- reaction Sc(CH3NC(CH3)NCH2)* → Sc* + CH3NC(CH3)NCH2* on Al/Sc-terminated Al3Sc(111) precovered with 12.1 N per nm², lateral cell area: 1.16 nm²: optB88-vdW//rev-vdW-DF2 (remark: this method puts whole depositions too far uphill; the surface itself rearranges; the layer rearranges into a lower form than its reference; the layer rearranges into a higher form than its reference, and a lower one may exist; the layer has a lower arrangement that the search missed; may include a further rebuilding of the surface) reaction energy (each species adsorbed separately) -0.18 eV